First-principles data

* zinc-blende AsGa in No. 216, arsenic-vacancy pair (As_Ga–v_Ga), charge 0, spin 1/2, about C1 symmetry, nucleus: As with 4 Ga at 2.45 to 2.47 Å, 4.05 Å from the atom with the most spin: r²SCAN on HSE06 geometries (remark: probably depends on the cell's size) integrated spin magnetization in the atom's Voronoi volume 0.040 electrons
* amorphous In-Zn oxide (In:Zn = 1:3), In atom (bonded to 4 O; 3.51 Å from the defect) at two interstitial H from a split H2 (charge 0; as one H on metal and a hydroxyl; the metals nearest to either H are Zn at 1.6 Å, Zn at 2.3 Å, Zn at 2.4 Å, Zn at 2.4 Å and Zn at 2.6 Å): LAK on r²SCAN geometries (remark: such values missed their lab check, which had only other elements; a learned potential made the glass; the sign means little, as η is near 1) QCC C_Q for In-115 189 MHz
* amorphous In-Ga oxide (In:Ga = 1:5), Ga atom (bonded to 5 O at 1.83 to 2.17 Å), defect-free, quenched sample 7: DFT-r2SCAN (remark: such values missed their lab check; a learned potential made the glass) ⁷¹Ga NMR quadrupolar coupling parameter C_Q 20.0 MHz, asymmetry ηQ of the quadrupole coupling tensor 0.75
* wurtzite GaN in P63mc, F on N's site next to In on Ga's site, charge +1, spin 1/2, about Cs symmetry, nucleus: Ga with 4 N at 1.93 to 1.95 Å, 3.26 Å from the atom with the most spin, mean of 2 alike: DFT-HSE06 (remark: this charge is never the stable one; the isotropic part lacks core polarization) gallium-69 contact hyperfine constant 32.4 MHz, b(⁶⁹Ga) (axial hf term, A∥ = a + 2b) 2.13 MHz
* amorphous In-Ga-Zn oxide (In:Ga:Zn = 1:2:1), O atom (bonded to 2 Ga and 1 Zn; 3.46 Å from the defect) at interstitial H (charge +1; as a hydroxyl; nearest metals Ga at 2.4 Å, Ga at 2.5 Å, In at 2.6 Å, Ga at 2.7 Å and In at 3.0 Å): HSE06 on r²SCAN geometries (remark: such values missed their lab check; a learned potential made the glass) ¹⁷O QCC (C_Q) 4.92 MHz
* hydroxylated β-Ga₂O₃(010) with 5.8 terminal and 5.8 bridging OH/nm², reaction OH* + phenol → OPh* + H2O (surface group's replacement), in-plane supercell area 1.37 nm²: rev-vdW-DF2//r²SCAN+rVV10 (remark: not checked against measurements; the barrier may be largely the molecule's release from another site) ΔE‡ (from the adsorbed state) 0.57 eV, ΔE‡ measured from the infinitely separated reactants -0.33 eV, reverse barrier from the adsorbed products 0.16 eV, overall activation energy, largest rise from any state to a later one, with desorption included 0.75 eV
* Al2Y in Fd-3m, added Y atom, having taken the site of one Al, which it pushed off: RPBE + dilute-defect thermodynamics (remark: not checked against measurements) E_f,eff (low T, stoichiometric composition) 4.72 eV
* indium zinc oxide (amorphous, 5 In per 1 Zn), O atom (neighbours Zn at 1.85 Å (which has 4 O), In at 2.04 Å (5 O), In at 2.04 Å (6 O)), pristine structure from quench run 4, 1 eV line broadening, absolute energy scale set by the measured peak of ZnO: r²SCAN with a full core hole (remark: not checked against measurements; a learned potential made the glass) σ_peak of the O K-edge absorption (single peak) 0.81 Mb
* the aqueous cleavage of the Si-O bond of Si(OSiH3)F2-OSiH3 (a cluster model of SiO2) by acid hydrolysis with H3O⁺, 6 further explicit waters, etchant at 1 mol/L, associative path: LC-ωPBE-D3(BJ)/SMD//B3LYP-D4 (remark: this method missed its lab check; the change with temperature is unreliable; probably too high, as the hydronium must stay beside the bond) log10 k (Eyring, per bond, k in s⁻¹, 80 °C, 1 M etchant) 1.8, log10 k (Eyring, per bond, k in s⁻¹, 160 °C, 1 M etchant) 1.9
* LaF₃(0001) slab, ligand transfer F* + AlH(CH3)2 → H* + AlF(CH3)2, which hands H to a top La atom (originally bonded to 9 F), 1.33 nm² slab cell: r²SCAN+rVV10 (remark: other bonds change too; the saddle may be that of another motion) ZPE correction to Ea (from the adsorbed state) 0.02 eV, zero-point correction to the apparent activation barrier, measured from the separated reactants 0.09 eV
* interstitial-type O defect near the boundary of non-crystalline Al₂O₃ on non-crystalline In₃GaZn₂O₈, interface 2, 3.4 Å into a-In₃GaZn₂O₈, bonds to 1 In + 1 O + 1 Zn (q = 0) and to 1 In + 2 Zn (q = -2): DFT-r2SCAN (remark: one site in one model; shallow levels aren't counted; the defect moves or rebonds away from this site; its depth differs with its charge) stable charge state at the VBM of amorphous In₃GaZn₂O₈ 0.00 e, most stable charge state when EF lies at the CBM of a-In₃GaZn₂O₈ -2 e
* adsorbate-free Ru(0001), surface Ru atom (bonded to 9 Ru, and to Hf of the adsorbate; 0.1 Å above the adsorbate-free surface's top heavy atom) beside intact adsorbed Hf(MeCp)2Me(OMe), at a coverage of 0.63/nm²: r²SCAN ΔSCF on r²SCAN+rVV10 geometries (remark: its lab check passed, but had no case like this; partly dissociated, with a bond stretched by over 18%; at best metastable, as a reacted form is lower) EB(Ru 3d5/2) (EF = 0, calibrated to one experimental line) 279.62 eV, Ru 3d5/2 BE shift from the substrate signal -0.38 eV, initial-state component of the Ru 3d5/2 binding energy shift with respect to the substrate line -0.30 eV, Ru 3d5/2 final-state shift vs. the substrate line -0.08 eV
* 4H-CSi, scandium-vacancy pair (Sc_Si–v_C), lowest formation energy configuration for each q: DFT-HSE06 (remark: the spin is unsure; not checked against measurements) minimum principal component of the elastic dipole tensor, charge state -1, Fermi level at the valence band maximum (positive for expansion) -6.7 eV, middle eigenvalue of the elastic dipole tensor, charge state -1, EF at the valence band maximum (positive for lattice expansion) 5.9 eV, largest principal value of the elastic dipole tensor in charge state -1 with the Fermi level at the VBM (positive for lattice expansion) 21.1 eV
* gaseous Fe(CO)4(NH3), name: amminetetracarbonyliron: binary-encounter-Bethe (BEB) theory on G0W0 levels//ωB97X-D3(BJ) (remark: not checked against measurements) total ionization cross section at an incident electron energy of 8 eV 0.116 Å², total ionization cross section at an incident electron energy of 10 eV 0.695 Å², total ionization cross section at an incident electron energy of 12 eV 1.31 Å², total ionization cross section at an incident electron energy of 15 eV 2.29 Å², total ionization cross section at an incident electron energy of 20 eV 5.67 Å², total ionization cross section at an incident electron energy of 30 eV 11.6 Å²
* zinc substituting for hafnium near the interface of amorphous HfO₂ on amorphous InGa₃Zn₂O₈, d = 1.0 Å from interface 1 into a-HfO₂, local coordination 5 × O: TASK (remark: one site in one model; a metastable level in HSE06; involves a charge at which the stack's own anions bond to each other; the same calculation in HSE06 missed its lab check) trap energy ET − EV for the 0/-1 transition, with respect to the a-InGa₃Zn₂O₈ valence band 1.43 eV
* wurtzite AlN in P63mc, Ge on Al's site next to a vacancy of N, charge +1, spin 1/2, about Cs symmetry, nucleus: Al with 4 N at 1.88 to 1.90 Å, 6.17 Å from the atom with the most spin, mean of 2 alike: r²SCAN on HSE06 geometries e²qQ/h of ²⁷Al 1.52 MHz, integrated spin magnetization in the atom's Voronoi volume 0.006 electrons
* amorphous In-Ga oxide (In:Ga = 1:2), Ga atom (neighbours O at 1.80, 1.82, 1.90 and 1.99 Å; nearest metal Ga at 2.97 Å; 2.1 Å from the defect) at an O vacancy (charge +2; the missing O was bonded to 1 In and 2 Ga; nearest metals Ga at 2.1 Å, Ga at 2.2 Å, In at 2.9 Å, In at 3.3 Å and Ga at 3.4 Å): LAK ΔSCF on r²SCAN geometries (remark: not checked against measurements; a learned potential made the glass; without the cell's charged background, about 0.2 eV higher per unit of positive charge) Ga 2p core-level binding energy shift relative to the Ga average in the defect-free film 0.35 eV
* reaction H2* → 2 H* on Si-terminated PtSi(011) (axes b < a < c) precovered with 6.3 Cl per nm², slab cell with a surface area of 1.58 nm²: optB88-vdW//rev-vdW-DF2 (remark: not checked against measurements; the surface itself rearranges) energy of reaction with all species adsorbed separately 0.04 eV
* ClF₃ on the aminated (001) surface of monoclinic HfO₂, carrying 3.8 bridging NH₂ and 3.8 bridging OH groups per nm², intact molecule, surface coverage 0.95 nm^-2: r²SCAN+rVV10 (remark: the surface is metastable, as it has a lower form; at best metastable, as a reacted form is lower in r2SCAN+rVV10) shortest bond from adsorbate F to surface Hf 2.27 Å, d_min(H···F) for N-H···F hydrogen bonds donated by the surface 2.17 Å, largest change in Cl-F bond length on adsorption 0.201 Å
* bare tetragonal SrTiO3(001), SrO-ended, ordered monolayer of the alcohol C18H38O (R-OH → RO* + H*, R = octadecyl, H* on a surface anion), 3.3 molecules per nm², 1 per cell: optB88-vdW on rev-vdW-DF2 geometries (remark: not checked against measurements) energy of reaction per attached molecule starting from the unfunctionalised substrate and the gas (negative if downhill) -3.43 eV
* amorphous In-Ga-Zn oxide (In:Ga:Zn = 2:3:1), Ga atom (bonded to 4 O and 1 H; to 5 O without the defect; 1.85 Å from the defect) at an O vacancy holding two H (charge 0; as two H on metals; the missing O was bonded to 1 In and 2 Ga; nearest metals In at 1.9 Å, Ga at 2.0 Å, Ga at 2.5 Å, Ga at 3.2 Å and Ga at 3.6 Å): HSE06 on r²SCAN geometries (remark: such values missed their lab check; a learned potential made the glass; includes a lasting rearrangement of the glass) ⁷¹Ga NMR quadrupolar coupling parameter C_Q -15.6 MHz
* a-InGaZnO (In:Ga:Zn = 3:2:1), O atom (bonded to 3 In and 1 Zn; 2.79 Å from the defect) at an O vacancy with one H 2.4 Å away (charge -1; as H on metal; the missing O was bonded to 1 In, 1 Ga and 2 Zn; the metals nearest to the vacant site are In at 1.7 Å, In at 1.9 Å, Ga at 2.5 Å, In at 2.5 Å and In at 3.4 Å): LAK on r²SCAN geometries (remark: such values missed their lab check; a learned potential made the glass; it may ionize in a larger cell; metals trap two of the electrons, and in HSE06 such forms are almost never as stable as charge +1) ¹⁷O QCC (C_Q) -1.94 MHz
* CuCl(110), ligand transfer Cl* + Si(CH3)3(NMe2) → NMe2* + SiCl(CH3)3, which hands NMe2 to a top Cu atom (originally bonded to 3 Cl), 1.60 nm² cell: rev-vdW-DF2//r²SCAN+rVV10 (remark: not checked against measurements; the whole slab distorted, so it may not be the real surface) energy of adsorption before the reaction step (negative if bound) -0.78 eV, ΔE from separated reactants to adsorbed products, prior to desorption 0.24 eV, net reaction energy including product desorption, relative to the separated reactants, for the lowest-energy surface form found 0.09 eV
* clean (112̄0) surface of AlN, neutral B atom on Al's site, in-plane supercell area 1.07 nm²: r²SCAN+rVV10 ⟨d(B–host)⟩ for the bonds of B in the top atomic layer 1.49 Å, mean distance from B in the second atomic layer to its bonded host neighbours 1.65 Å, average bond distance ⟨r⟩ to the surrounding host atoms for B in the third atomic plane 1.67 Å, fourth-layer mean B–host bond length 1.67 Å, average boron–host bond distance in the fifth atomic layer 1.67 Å
* zincite (OZn), silver substitutional on zinc (Ag_Zn), lowest formation energy configuration for each q: HSEsol (remark: not checked against measurements) lowest principal value of the force dipole tensor at defect charge q = 0 (positive when it dilates the crystal) 4.4 eV, median of the three elastic dipole tensor eigenvalues for the defect with charge 0 (positive when the crystal tends to expand) 7.6 eV, maximum eigenvalue of the elastic dipole tensor Pij for q = 0 (positive = expansive) 7.6 eV
* R3m phase of InGaZnO₄ with sulfur impurities occupying 1.56% of the oxygen lattice sites (7.7×10²⁰ per cm³), crystal with Ga and Zn in separate layers, periodic array of neutral dopants, site beside 1 Ga and 3 Zn, at the undoped r2SCAN lattice, site symmetry 3m: DFT-r2SCAN (remark: not checked against measurements; another form is close in energy, and other methods may prefer it) c-axis lattice strain upon cell relaxation 0.537 %, lattice strain ε⊥c for an unconstrained cell 0.176 %, (Δa/a)/N_dopant 3.87 Å³, calculated shift in band-gap energy when only the dopants' lattice strain is included -0.040 eV
* second transition state in the aqueous cleavage of the Si-O bond of Si(OH)F2-OH by two HF, 3 further explicit waters, etchant at 1 mol/L, its parts already together, associative path; at this point: H transfer: B3LYP-D4/C-PCM internuclear distance of the scissile Si–O bond to the leaving group 1.697 Å, abs(ν_imag) 379 cm-1
* bare (100)-oriented germanium surface with asymmetric dimers in a primitive (2×2) pattern, C atom (bonded to 3 H and N; one of 8 alike) of intact adsorbed Hf(NMe2)4, at a coverage of 0.78/nm²: PBEsol ΔSCF on r²SCAN+rVV10 geometries (remark: its lab check passed, but had no case like this) C 1s core ionization energy (relative to the vacuum level of the surface with no adsorbate, calibrated using one experimental peak) 290.86 eV
* a-InGaZnO (In:Ga:Zn = 2:1:2), Zn atom (neighbours O at 1.85, 1.86 and 1.99 Å; nearest metal Zn at 2.86 Å; 1.99 Å from the defect) at an O vacancy (charge +2; the missing O was bonded to 3 In and 1 Zn; nearest metals Zn at 2.0 Å, In at 2.2 Å, In at 2.6 Å, Zn at 2.8 Å and In at 3.2 Å): LAK ΔSCF on r²SCAN geometries (remark: not checked against measurements; a learned potential made the glass; without the cell's charged background, about 0.2 eV higher per unit of positive charge) Zn 2p core-level binding energy shift relative to the Zn average in the defect-free film 0.68 eV
* initially bare α-Al2O3(0001), then modified (added HCl: 0.7 per nm²), recoil ejection of Cl from the surface, outermost Cl coordinated to 1 Al of the surface, kicked straight out along the normal, lateral cell area 1.37 nm², 0 K: DFT-r2SCAN (remark: not checked against measurements) ΔE for removal of neutral Cl to infinity (all atoms frozen) 5.57 eV
* SrF₂(111) slab, ligand transfer F* + Sn(acac)2 → acac* + SnF(acac), which hands acac to a top Sr atom (originally bonded to 7 F), 1.29 nm² slab cell: RPBE//r²SCAN+rVV10 (remark: not checked against measurements) energy of adsorption before the reaction step (negative if bound) 0.55 eV, energy of reaction between the separated reactants and the separated products 0.63 eV
* exchange reaction BBr₃(g) + Al(CH₃)₂Cl(g) → BBr₂Cl(g) + Al(CH₃)₂Br(g): ωB97X-D3(BJ) relative entropy ΔS of the singlet TS in step 1 of 2 at 298 K and 1 bar (separated reactants as zero) -172.3 J/(mol K), ΔZPE‡ relative to separated reactants (singlet path, step 1 of 2) 2.0 kJ mol⁻¹